Calculated properties

| Formula | Space group | Case | Method | Remark | Result |
|---|---|---|---|---|---|
| MgCdZnO3 (magnesium cadmium zinc oxide) | Cm | - | DFT-r2SCAN | - | cell length a 11.10 angstrom; unit cell dimension b 3.314 angstrom; unit cell dimension c 4.725 angstrom; mass density 5.279 g cm⁻³; avg. NN distance r_NN 2.003 angstrom; interaxial angle β in the conventional cell 115.1 deg |
| Hf-Fe-Pd compound HfFe4Pd | F-43m | - | DFT-PBEsol | - | stiffness matrix element C44 116.3 GPa; maximum site-projected spin moment 1.996 μB; Poisson's ratio (Voigt–Reuss–Hill average) 0.280; longitudinal wave speed c_L in a polycrystal 5.497 km/s; v_t (polycrystal) 3.038 km/s; Debye characteristic temperature from elastic data 430.1 K |
| TaRu3B (tantalum ruthenium boride) | Pm-3m | - | r²SCAN+rVV10 | - | cell volume per atom 13.2 Å³ per atom |
| Pb7Ge9 (lead germanide) | P3m1 | - | PET-OMAD-S (machine-learned potential) | - | Voigt–Reuss–Hill shear modulus 14.45 GPa; Young's modulus E in the Hill approximation 38.81 GPa; stiffness matrix element C11 59.61 GPa; stiffness matrix element C12 33.72 GPa; stiffness matrix element C13 27.38 GPa; stiffness matrix element C33 76.03 GPa |
| Pd-Ag compound PdAg3 | Pm-3m | - | DFT-HSE06 | doubtful: it includes the strain energy of another functional's geometry | ΔE_f -0.11 eV per atom |
| Al4N3P | Pm | +3% biaxial strain in the (001) plane | HISS | - | theoretical min. direct gap 2.174 eV; elastic strain energy 21.86 meV atom⁻¹; average of the two in-plane principal stresses (tension taken as positive) 9.241 GPa |
| LiNbSO6 | R3 | - | DFT-PBEsol | - | cell volume per atom 9.5 Å³ per atom |
| Cs2Al2P2S | C2/m | - | DFT-PBEsol | - | ΔE_f -0.81 eV per atom |
| 2H-Au | - | [11-20] axis strained uniaxially by -1% | DFT-HSE06 | doubtful: the k-mesh, or the interpolation on it, may be too coarse | frequency of the lowest Γ-point optical mode (negative values denote imaginary frequencies) 44.86 cm⁻¹ |
| Ir-Au compound Ir2Au | I4/mmm | at the lattice parameters of Ir2Pt | DFT-PBEsol | - | ab-plane electron-phonon resistivity at 300 K 11.07 micro-ohm cm; ρ_c (phonon-limited, 300 K) 10.17 micro-ohm cm; electron-phonon coupling strength λ 0.410; conduction-electron mean free path at 300 K 6.946 nm |
| Zr2Ni2Si (zirconium nickel silicide) | Immm | - | rev-vdW-DF2 | doubtful: it includes the strain energy of another functional's geometry | ΔE_f -0.69 eV per atom |
| RbKAuAs (rubidium potassium gold arsenide) | Ama2 | - | DFT-r2SCAN | - | ΔE_f -0.61 eV per atom |
| Ir-In-Al compound Ir3In2Al | P4/mmm | ε_biax = +1.2% in the (001) plane | TM | - | density of states N(E) averaged over approximately E_F ± 0.2 eV 0.321 states/eV per atom; elastic strain energy 3.448 meV atom⁻¹; average of the two in-plane principal stresses (tension taken as positive) 3.107 GPa |
| BiSb3Se6 | Pm | - | SCAN+rVV10 | - | ΔE_f -0.26 eV per atom |
| NiSi2 (nickel silicide) | Cmce | - | DFT-r2SCAN | - | theoretical band gap E_g 0.00 eV |
| FeNbVO6 (iron niobium vanadium oxide) | P1 | - | BEEF-vdW | - | maximum site-projected spin moment 3.583 μB |